{"compound": "hexagonal CaThNi₈B₂", "space_group": "P6/mmm, hexagonal", "method": "DFT-r2SCAN", "density [g/cm3]": 8.58, "decomposition energy ΔE_d (compound minus competing phases) [meV per atom]": -49, "crystal binding energy relative to isolated atoms [eV per atom]": 5.23, "DOS at the Fermi level [per eV per atom]": 0.29}
{"compound": "ThSb", "space_group": "Pm-3m", "method": "DFT-r2SCAN", "maximum atomic magnetic moment μ_max [μB]": 0.36, "J_s [T]": 0.14, "abs((N_↑ − N_↓)/(N_↑ + N_↓)) at E_F [%]": 1, "E(lowest non-FM order) − E(FM) [meV per magnetic atom]": 25.9}
{"compound": "orthorhombic Ga₃Si₅P₂", "space_group": "Pmm2, orthorhombic", "method": "DFT-PBEsol", "density [g/cm3]": 3.35, "DOS at the Fermi level [per eV per atom]": 0.10}
{"compound": "trigonal Sn₂(BF₄)F₃", "space_group": "P3m1, trigonal", "method": "DFT-r2SCAN", "net spin moment [μB per atom]": 0.0}
{"compound": "cubic Ni₂MnGa", "space_group": "Fm3̄m, cubic", "method": "DFT-r2SCAN", "maximum atomic magnetic moment μ_max [μB]": 3.65, "J_s [T]": 1.15, "abs((N_↑ − N_↓)/(N_↑ + N_↓)) at E_F [%]": 57, "E(lowest non-FM order) − E(FM) [meV per magnetic atom]": 40, "measured": "ordered moment 2.27 μB (for Mn, 230 K, Mn on Mn site), saturation magnetisation 0.603 T (Heusler, 290 K)"}
{"compound": "tetragonal Na₄Mg₄Bi₃Sb", "space_group": "P4mm, tetragonal", "method": "r²SCAN+rVV10", "density [g/cm3]": 4.62, "decomposition energy ΔE_d (compound minus competing phases) [meV per atom]": 1, "crystal binding energy relative to isolated atoms [eV per atom]": 2.40}
{"compound": "orthorhombic NaLi₂H₃", "space_group": "Cmc2₁, orthorhombic", "method": "DFT-r2SCAN", "net spin moment [μB per atom]": 0.0}
{"compound": "orthorhombic Y₃Ru₂Ge₃", "space_group": "Cmcm, orthorhombic", "method": "DFT-r2SCAN", "root-mean-square Fermi speed ⟨v_F²⟩^(1/2) [10⁵ m/s]": 3.02}
{"compound": "cubic CsPaO₃", "space_group": "Pm3̄m, cubic", "method": "DFT-HSE06", "theoretical minimum direct band gap [eV]": 4.93, "theoretical energy gap including spin-orbit interaction [eV]": 4.04}
{"compound": "CrFeCo2B2", "space_group": "Fmm2", "method": "DFT-PBE", "maximum atomic magnetic moment μ_max [μB]": 1.18, "J_s [T]": 0.87, "abs((N_↑ − N_↓)/(N_↑ + N_↓)) at E_F [%]": 26, "E(lowest non-FM order) − E(FM) [meV per magnetic atom]": 18}
{"compound": "rhombohedral MgGa₂ZrN₄", "space_group": "R3m, rhombohedral", "method": "DFT-PBEsol", "net spin moment [μB per atom]": 0.0}
{"compound": "Na2WO4", "space_group": "Fd-3m", "system": "temperature: 300", "method": "Boltzmann equation in r²SCAN", "Tr(κ_L)/3 (r2SCAN, T = 300 K) [W m⁻¹ K⁻¹]": 2.43, "300 K lattice thermal conductivity (LTC) in the lowest-κ direction from r2SCAN Boltzmann transport calculations [W m⁻¹ K⁻¹]": 2.43, "κ_L,max/κ_L,min at room temperature (r2SCAN, BTE)": 1.00, "r2SCAN BTE mode-averaged phonon linewidth normalized by frequency at room temperature [%]": 3.1, "fraction of the phonon thermal conductivity carried by interband tunneling at room temperature (r2SCAN BTE) [%]": 13}
{"compound": "rhombohedral PrMgPdZn₃", "space_group": "R3m, rhombohedral", "method": "DFT-r2SCAN", "volume [Å³ per atom]": 18}
{"compound": "tetragonal KSi₂BO₆", "space_group": "I4₁/a, tetragonal", "method": "r²SCAN+rVV10", "remark": "without LO-TO splitting", "highest phonon wavenumber at q = 0 (without LO–TO splitting) [cm^-1]": 1220}
{"compound": "cubic TlMnCrCl₆", "space_group": "F4̄3m, cubic", "method": "r²SCAN+U+rVV10", "heat of formation [eV per atom]": -1.3}
{"compound": "rhombohedral RbSnF₃", "space_group": "R3m, rhombohedral", "method": "DFT-r2SCAN", "heat of formation [eV per atom]": -2.6}